Computed values

According to DFT-PBE, orthorhombic Nd$_{2}$NiP$_{2}$ (space group #36) has a length of lattice vector a of 4.022 Å, a b-axis lattice constant of 14.78 Å and a unit cell dimension c of 7.206 Å.
According to DFT-PBEsol, B2 ZrRu (space group Pm-3m) (at 10 GPa) has a length of lattice vector a of 3.183 Å, a crystallographic density D$_{x}$ of 9.898 g/cm^3, an average distance from each atom to its closest neighbor of 2.757 Å, a d$_{min}$(Ru–first shell) of 2.757 Å, a longest Ru–neighbour distance in the first coordination sphere of 2.757 Å and a (V − V$_{0}$)/V$_{0}$ of -4.466 %. As measured, ZrRu (CsCl type, Pm-3m) at ambient pressure has a = 3.25 Å.
According to DFT-PBE, TiMoC (space group I-4m2) (+0.5% biaxial strain in the (001) plane) has a length of lattice vector a of 4.288 Å, a unit cell dimension c of 8.537 Å, a crystallographic density D$_{x}$ of 6.593 g/cm^3, an average distance from each atom to its closest neighbor of 2.042 Å, a d$_{min}$(Mo–first shell) of 1.997 Å and a longest Mo–neighbour distance in the first coordination sphere of 2.148 Å.
At the PBE+U level, orthorhombic Gd$_{5}$V$_{2}$B$_{7}$ (space group #65) shows a length of lattice vector a of 8.457 Å, a b-axis lattice constant of 15.01 Å and a unit cell dimension c of 3.702 Å.